crystal, system, functional, remark, mean Al-Al bond length between added atoms and the substrate [Å], mean Al-O bond length between added atoms and the substrate [Å], mean Rh-Al bond length between added atoms and the substrate [Å]
CsCl-type RhAl(110) under a thin melt-quenched Al2O3 layer, "layer of 50 atoms per nm², mean of 2 samples, 100 Å² surface cell", r2SCAN, a learned potential made the layer, 2.85, 1.85, 2.69